{"formula": "an intermediate of the gas-phase abstraction RhCl3 + GeH3 → RhCl2 + GeH3Cl", "case": "doublet, with both the old and the new bonds", "xc": "ωB97X-D3(BJ)", "sum of Hirshfeld charges on the atoms of the first reactant [e]": -0.26, "α minus β electron population on the first reactant's atoms": 1.00}